Computed values

Crystal & Space group & System & Method & Formation energy of a neutral Pt vacancy including the random phase approximation correction [eV] \\
\hline
SrPt$_3$Zn$_2$ & P6/mmm, no. 191 & neutral Pt vacancy & r²SCAN with the RPA's correction & 1.88 \\
MgPt6Cu & Fm-3m & neutral Pt vacancy & r²SCAN with the RPA's correction & 1.72 \\
L12 Pt$_3$In & - & neutral Pt vacancy & r²SCAN with the RPA's correction & 1.40 \\
Pt$_7$Au & Fm-3m, no. 225 & neutral Pt vacancy & r²SCAN with the RPA's correction & 1.10 \\
MgPt$_3$ & Pm-3m, no. 221 & neutral Pt vacancy & r²SCAN with the RPA's correction & 1.90 \\
Pt$_7$Cd & Fm-3m, no. 225 & neutral Pt vacancy & r²SCAN with the RPA's correction & 1.21 \\
LaPt$_3$Al$_2$ & P6/mmm, no. 191 & neutral Pt vacancy & r²SCAN with the RPA's correction & 2.67 \\
cubic ZrPt$_3$ & - & neutral Pt vacancy & r²SCAN with the RPA's correction & 2.53 \\